Q: What does r²SCAN give for Sn diffusion by exchange with a vacancy in W₂C (ditungsten carbide) (No. 162) (replacing tungsten, with a tungsten-site vacancy as its partner) (remark: not checked against measurements; the host rearranges differently round the pair and the lone vacancy)?
A: The solute-vacancy binding energy (positive if they attract) is 1.44 eV.

Task: estimate the DD-PBE0 on HSE06 geometries result for a vanadium atom occupying a Ga lattice site in GaAs (gallium arsenide) (net charge 0, total spin 1, approximate point group Td).
Answer: net spin on all the As atoms -0.19 electrons, net spin on all the Ga atoms 0.07 electrons and net spin on all the V atoms 2.11 electrons

Q: What does PW6B95-D3(BJ)//ωB97X-D3(BJ) give for the gas-phase ligand exchange TaI5 + BCl3 → TaClI4 + BCl2I (remark: not checked against measurements)?
A: The reaction enthalpy at 298 K is 16.8 kJ/mol.

Task: estimate the r2SCAN+rVV10 result for an isolated Al atom on a MoS₂ monolayer under 3% in-plane biaxial tensile strain (remark: this method missed its lab check on metal adatoms; may depend on the cell and k-mesh).
Answer: adsorption energy from the free atom (negative if bound) -1.992 eV